First-principles data

ordered CdS0.5Se0.25Te0.25 (space group I-4, no. 82) by PET-MAD-S 1.6 (machine-learned potential) -> lowest optical phonon frequency at Γ (imaginary shown as negative) 41.96 cm⁻¹, lattice thermal conductivity (κ_xx + κ_yy + κ_zz)/3 at 300 K 4.389 W/m·K, κ_L (⊥ c, 300 K) 4.346 W/m·K, lattice thermal conductivity κ_L along c at 300 K 4.477 W/m·K, average lattice thermal conductivity of the isotopically pure crystal at 300 K 4.445 W/m·K
ZrIr5P (space group P4/mmm, no. 123) by PET-MAD-S 1.6 (machine-learned potential) (remark: without LO-TO splitting) -> highest optical phonon frequency at Γ 322 cm⁻¹
RuCo2Al3 (space group P4/mmm, no. 123) by LDA -> volume 11.7 Å³ per atom
BaMgAu2Zn (space group F222, no. 22) by vdW-DF -> N(E) within ~0.4 eV of E_F 0.452 states/eV per atom